Calculated properties

SrAuSi (P-6m2, #187) / TM (remark: doubtful) / density of states within about 0.4 eV of the Fermi level 0.526 states/eV per atom
In$_3$Ga$_5$Al$_2$P$_6$As$_4$ (C2, #5) / optB88-vdW / mean electron mass 0.08 m_e
CaCdZnNAs (P2$_1$/m, #11) / DFT (PBEsol) (remark: doubtful: the cell and its end members may not have kept one structure) / energy of mixing from Ca2ZnNAs and Cd2ZnNAs in the P21/m structure -69.96 meV/atom
tetra-auricupride (AuCu), substitutional scandium impurity at the copper site, 1 in 16 / hybrid DFT (HSE06) (remark: doubtful: it relaxed to a cell whose proportions differ from the given one's by over 8%) / substitution energy -1.6 eV
TiNbMnRu (F-43m, #216) / PBEsol+DMFT / largest lasting moment of a d shell in the paramagnet 0.077 μB / largest instantaneous moment of a d shell 1.880 μB / mass enhancement of the quasiparticles 1.202
SrMgAg (P4/nmm, #129), (100) surface, 6.8 Å film / DFT (PBEsol) / calculated band gap 0.0 eV
B2S2O9 (C2), sheet, 1 layer / rVV10 / cleavage energy 0.3 J/m2
NbPtCu$_3$Ni (R3m, #160) / SevenNet-0 (machine-learned potential) / shear modulus (Hill average) 52.34 GPa / Young's modulus (Hill average) 143.4 GPa / highest zone-centre vibration of the computed cell 361.6 cm⁻¹ / energy of mixing from NbPtCu4 and NbPtNi4 in the F-43m structure -17.36 meV/atom / Poisson's ratio (Hill average) 0.370 / longitudinal speed of sound in a polycrystal 4.703 km/s